{"compound": "monoclinic LiAc(CO3)2", "space_group": "C2/c, no. 15", "method": "r2SCAN shifted to the HSE06 gap", "optical absorption edge at 1 μm⁻¹ (direct transitions only) [eV]": 7.32, "theoretical blueshift of the absorption onset from the bandgap [eV]": 0.13, "optical absorption edge at 10 μm⁻¹ (direct transitions only) [eV]": 8.37, "linear absorption coefficient (direct transitions, 589 nm) [per μm]": 0.00, "ideal solar cell efficiency η (thickness L = 0.5 μm, direct absorption) [%]": 0.0}